At the r2SCAN+rVV10 level, GeSiAs₂ (space group R3m) shows a maximum eigenvalue of the hole effective-mass tensor of 0.83 mₑ, a splitting between the top two valence bands at the VBM of 0.97 eV, a minimum VB1–VB2 splitting over states near the VBM of 0.88 eV and an absolute VBM offset between spin channels of 0.00 eV.
At the a calculation of effective masses (r2SCAN on HSE06's structure, without spin-orbit coupling) level, NaBi4Mg2O4F9 (space group Cc) (remark: or more) shows a maximum eigenvalue of the hole effective-mass tensor of 50 mₑ.
At the a calculation of effective masses (r2SCAN on HSE06's structure, without spin-orbit coupling) level, HfTa2TeO10 (space group I-4m2) (remark: or more) shows a maximum eigenvalue of the hole effective-mass tensor of 50 mₑ.
According to r2SCAN meta-GGA, Sr₃PbO₄ (space group I4̄3m) has a maximum eigenvalue of the hole effective-mass tensor of 0.30 mₑ, a splitting between the top two valence bands at the VBM of 1.62 eV, a minimum VB1–VB2 splitting over states near the VBM of 1.47 eV and an absolute VBM offset between spin channels of 0.00 eV.
At the r2SCAN+rVV10 level, CdPtTe₂Cl₂ (space group P3̄m1) (remark: or more) shows a maximum eigenvalue of the hole effective-mass tensor of 50 mₑ.
According to r2SCAN+rVV10, HgSe (space group Pnma) has a maximum eigenvalue of the hole effective-mass tensor of 2.44 mₑ, a splitting between the top two valence bands at the VBM of 0.01 eV, a minimum VB1–VB2 splitting over states near the VBM of 0.00 eV and an absolute VBM offset between spin channels of 0.00 eV. In the lab, HgSe (zinc blende, F-43m) shows a hole mass of 0.78 m_e.
According to r2SCAN meta-GGA, Ca₂InGa₂GeSi₂O₁₂F (space group P2₁/m) (remark: or more) has a maximum eigenvalue of the hole effective-mass tensor of 50 mₑ.
According to a calculation of effective masses (r2SCAN on HSE06's structure, without spin-orbit coupling), Zn₅BeSe₄Br₄ (space group P222) (remark: or more) has a maximum eigenvalue of the hole effective-mass tensor of 50 mₑ.